DFT results

* amorphous phase of In-Ga-Zn-O with 1:1:4 cation stoichiometry, O atom (bonded to 1 In, 1 Ga and 2 Zn; 3.49 Å from the defect) at interstitial H (charge +1; as a hydroxyl; nearest metals Zn at 2.4 Å, Zn at 2.4 Å, Zn at 2.4 Å, Zn at 2.6 Å and In at 2.7 Å): LAK on r²SCAN geometries (remark: such values missed their lab check; a learned potential made the glass; includes a lasting rearrangement of the glass) ¹⁷O quadrupole coupling constant (C_Q) 1.15 MHz
* amorphous gallium-zinc oxide (5:1 Ga:Zn), O atom (bonded to 1 Ga and 3 Zn at 1.84 to 2.16 Å), defect-free quenched configuration #6: r²SCAN with semicore states (remark: such values missed their lab check; a learned potential made the glass) ¹⁷O quadrupole coupling constant (C_Q) -2.68 MHz
* amorphous phase of In-Ga-Zn-O with 3:1:1 cation stoichiometry, O atom (bonded to 2 In and 1 Ga; 3.57 Å from the defect) at interstitial H (charge +1; as a hydroxyl; nearest metals Zn at 2.2 Å, In at 2.4 Å, In at 2.6 Å, Ga at 2.6 Å and In at 2.9 Å): LAK on r²SCAN geometries (remark: such values missed their lab check; a learned potential made the glass) ¹⁷O quadrupole coupling constant (C_Q) 4.58 MHz
* amorphous indium-gallium oxide (2:1 In:Ga), O atom (bonded to 2 In and 2 Ga; 3.63 Å from the defect) at an O vacancy (charge +2; the missing O was bonded to 3 In; nearest metals In at 1.8 Å, In at 2.1 Å, In at 2.5 Å, In at 3.3 Å and Ga at 3.3 Å): LAK on r²SCAN geometries (remark: such values missed their lab check; a learned potential made the glass; includes a lasting rearrangement of the glass) ¹⁷O quadrupole coupling constant (C_Q) -3.35 MHz
* amorphous indium-zinc oxide (1:2 In:Zn), O atom (bonded to 1 In and 3 Zn; to 1 In and 2 Zn without the defect; 3.52 Å from the defect) at an O vacancy (charge +2; the missing O was bonded to 2 In and 2 Zn; nearest metals In at 2.4 Å, In at 2.4 Å, Zn at 2.5 Å, Zn at 2.5 Å and Zn at 2.8 Å): HSE06 on r²SCAN geometries (remark: such values missed their lab check; a learned potential made the glass; includes a lasting rearrangement of the glass) ¹⁷O quadrupole coupling constant (C_Q) 4.24 MHz
* amorphous indium-zinc oxide (1:5 In:Zn), O atom (bonded to 1 In and 3 Zn; 2.64 Å from the defect) at an O vacancy with one H 2.6 Å away (charge +1; as H on metal; the missing O was bonded to 1 In and 3 Zn; the metals nearest to the vacant site are Zn at 2.4 Å, Zn at 2.6 Å, Zn at 2.7 Å, In at 2.9 Å and Zn at 3.1 Å): LAK on r²SCAN geometries (remark: such values missed their lab check; a learned potential made the glass; includes a lasting rearrangement of the glass) ¹⁷O quadrupole coupling constant (C_Q) -1.95 MHz
* amorphous phase of In-Ga-Zn-O with 3:1:2 cation stoichiometry, O atom (bonded to 3 In and 1 Zn; 2.89 Å from the defect) at an O vacancy with one H 4.4 Å away (charge -1; as H on metal; the missing O was bonded to 3 In; the metals nearest to the vacant site are In at 1.5 Å, In at 2.2 Å, Ga at 2.5 Å, In at 2.7 Å and In at 3.5 Å): LAK on r²SCAN geometries (remark: such values missed their lab check; a learned potential made the glass; it may ionize in a larger cell; metals trap two of the electrons, and in HSE06 such forms are almost never as stable as charge +1; includes a lasting rearrangement of the glass) ¹⁷O quadrupole coupling constant (C_Q) 1.85 MHz
* amorphous phase of In-Ga-Zn-O with 5:1:6 cation stoichiometry, O atom (bonded to 1 In, 1 Ga and 1 Zn; 2.85 Å from the defect) at an O vacancy with one H 2.7 Å away (charge -1; as H on metal; the missing O was bonded to 2 In and 2 Zn; the metals nearest to the vacant site are In at 1.7 Å, Zn at 1.9 Å, In at 2.0 Å, Zn at 2.7 Å and Ga at 3.6 Å): LAK on r²SCAN geometries (remark: such values missed their lab check; a learned potential made the glass; it may ionize in a larger cell; metals trap two of the electrons, and in HSE06 such forms are almost never as stable as charge +1; the sign means little, as η is near 1) ¹⁷O quadrupole coupling constant (C_Q) -4.86 MHz